DFT results

At the LDA level, YCo2Ir3 (Cmmm, no. 65) (remark: doubtful: it includes the strain energy of another functional's geometry) shows a mixing energy relative to YCo5 and YIr5 in the P6/mmm structure of -56.79 meV/atom.